[r2SCAN+U] Cs2UOCl5 (space group I4mm): volume = 32.9 Å3/atom
[r2SCAN+rVV10] Ba8PN2 (space group #12): volume = 52.2 Å3/atom
[DFT-r2SCAN] YRuAl11 (space group #12): volume = 16.6 Å3/atom
[DFT-r2SCAN] SrTiIrO6 (space group #149): volume = 13.8 Å3/atom